Calculated properties

## Fr4BiBr (C2/c)
r²SCAN+rVV10 results
electron occupation of the 6s subshell per bismuth atom: 1.9
bismuth 6s band centre (filled states only, Fermi level at zero): -9.07 eV
electron occupation of the 6p subshell per bismuth atom: 4.6
bismuth 6p band centre (filled states only, Fermi level at zero): -0.34 eV
electron occupation of the 4p subshell per bromine atom: 5.8
bromine 4p band centre (filled states only, Fermi level at zero): -4.04 eV